DFT results

Within PBEsol on r2SCAN+rVV10 geometries, a slab model of the orthorhombic Pca21 ZrO2 (100) surface (free-standing, 6 cation layers) (polar axis [001], bare (1×2) slab, 2 Sm on Zr sites and 1 oxygen vacancy per 51 Å², dopants in the topmost cation layer) (remark: not checked against measurements; the doped film is only metastable) is found to have a samarium dissolution energy (bixbyite Sm2O3 in, monoclinic ZrO2 out) of 0.007 eV per Sm and a doping-induced change in the vacuum level difference (dopant-side surface minus opposite surface) of -1.34 eV.